Sn2Si5C (Cm), (010) surface, 7.7 Å film | HSE06 hybrid DFT (remark: doubtful: it includes the strain energy of another functional's geometry) | surface energy 1.24 J/m2
Pt$_2$NiCuAl$_6$ (Cm, No. 8) | HISS | density of states within about 0.4 eV of the Fermi level 0.155 states/eV per atom
Al$_5$As$_2$Sb$_3$ (Cm, No. 8) | GGA-PBEsol | calculated smallest direct gap 1.238 eV
(010)-oriented Y$_3$Si surface (Pnma, No. 62), film thickness 4.5 Å | r²SCAN+SOC | density of states within about 0.2 eV of the Fermi level 1.411 states/eV per atom